First-principles data

r2SCAN+rVV10 with HSE06 band edges predicts that the point defect Sn_Bi in BiSbTe3 (R3m) (at the defect's most favorable μ limit) has a formation energy with the Fermi level at midgap of -0.07 eV.